{"formula": "Zr5Bi", "sg": "Cmmm", "case": "(001) surface", "xc": "r²SCAN", "specific surface energy [J m⁻²]": 1.4}
{"formula": "B6Mo2V3", "sg": "Cmmm", "case": "(131) slab", "xc": "r²SCAN", "specific surface energy [J m⁻²]": 2.8}
{"formula": "SiB3", "sg": "Imma", "case": "(101) surface", "xc": "r²SCAN", "specific surface energy [J m⁻²]": 2.2}
{"formula": "CaN4Th3", "sg": "Pm-3m", "case": "(110) slab", "xc": "r²SCAN+rVV10", "specific surface energy [J m⁻²]": 1.7}
{"formula": "Co4Ge6Mn", "sg": "I-42m", "case": "(111) slab", "xc": "r²SCAN", "specific surface energy [J m⁻²]": 1.4}
{"formula": "delafossite AgInO2", "sg": "R-3m", "case": "(01-12) slab", "xc": "r²SCAN", "specific surface energy [J m⁻²]": 0.8}
{"formula": "A-La2O3", "case": "(0001) slab", "xc": "r²SCAN", "specific surface energy [J m⁻²]": 0.8}
{"formula": "CaIn2Pt", "sg": "Cmcm", "case": "(112) slab", "xc": "r²SCAN", "specific surface energy [J m⁻²]": 0.9}
{"formula": "SiTe2", "sg": "Ibam", "case": "(310) surface", "xc": "r²SCAN+rVV10", "specific surface energy [J m⁻²]": 0.2}
{"formula": "AgF5Li2", "sg": "C2/c", "case": "(10-1) slab", "xc": "r²SCAN", "remark": "perhaps lowered by a distortion", "specific surface energy [J m⁻²]": 0.3}
{"formula": "Ag2F5", "sg": "P-1", "case": "(10-2) surface", "xc": "r²SCAN", "specific surface energy [J m⁻²]": 0.3}
{"formula": "KPt2S3", "sg": "R-3m", "case": "(0001) slab", "xc": "r²SCAN", "specific surface energy [J m⁻²]": 0.2}
{"formula": "AlCNSi", "sg": "Pmm2", "case": "(201) slab", "xc": "r²SCAN+rVV10", "remark": "may be polar", "specific surface energy [J m⁻²]": 3.0}
{"formula": "Al2As3Ga", "sg": "Cc", "case": "(010) slab", "xc": "r²SCAN", "specific surface energy [J m⁻²]": 0.8}
{"formula": "Co2Er3Ga4", "sg": "P-6", "case": "(21-30) slab", "xc": "r²SCAN", "specific surface energy [J m⁻²]": 1.5}
{"formula": "Al2Ca3O6", "sg": "I4/mmm", "case": "(102) slab", "xc": "r²SCAN", "specific surface energy [J m⁻²]": 1.3}
{"formula": "TeCl", "sg": "C2/m", "case": "(20-1) surface", "xc": "r²SCAN+rVV10", "specific surface energy [J m⁻²]": 0.2}
{"formula": "CuF6Ta", "sg": "R-3", "case": "(11-26) slab", "xc": "r²SCAN+rVV10", "specific surface energy [J m⁻²]": 0.3}
{"formula": "MgMoO4", "sg": "P-1", "case": "(110) surface", "xc": "r²SCAN", "specific surface energy [J m⁻²]": 0.7}
{"formula": "Co2Sc2O3Se2", "sg": "Immm", "case": "(013) surface", "xc": "r²SCAN", "specific surface energy [J m⁻²]": 0.7}
{"formula": "SmHfF7", "sg": "P21", "case": "(001) surface", "xc": "r²SCAN+rVV10", "specific surface energy [J m⁻²]": 0.4}
{"formula": "Al2GeN4Zn", "sg": "Pmn21", "case": "(120) slab", "xc": "r²SCAN", "specific surface energy [J m⁻²]": 2.1}
{"formula": "CoF4Rb2", "sg": "I4/mmm", "case": "(001) slab", "xc": "r²SCAN", "specific surface energy [J m⁻²]": 0.2}
{"formula": "Co2La2O3Te2", "sg": "I4/mmm", "case": "(001) slab", "xc": "r²SCAN", "specific surface energy [J m⁻²]": 0.7}